Simulation summary

According to DFT (r2SCAN), BaPt2BiSb in P2_1/m, no. 11 (remark: doubtful) has a density of states within about 0.2 eV of the Fermi level of 0.527 states/eV per atom. At the hybrid DFT (HSE06) level, CaAu4In2 in I4/mmm, no. 139 shows a density of states within about 0.2 eV of the Fermi level of 0.250 states/eV per atom.